## BiCaS2Br (space group C2/m), (010) biaxial strain, ε = +1%
LDA results
calculated lowest direct band-gap energy E_dir: 2.008 eV